First-principles data

According to r2SCAN+rVV10, a sheet of HgBr2 (P-3m1) (1 layer) has an ionization energy of 7.29 eV.

At the DFT (PBEsol) level, the v_{Te}[0] defect (site 1 of 3) in a sheet of WMoSeTe3 (36-atom simulation cell) (remark: doubtful) shows an ionization energy of 5.04 eV.

According to r2SCAN meta-GGA, the (11-20) Ge3SeTe2 surface (No. 156) (10.2 Å slab) has an ionization energy of 4.98 eV.

According to HISS, the (100) IrF4 surface (No. 43) (14.0 Å slab) has an ionization energy of 7.51 eV.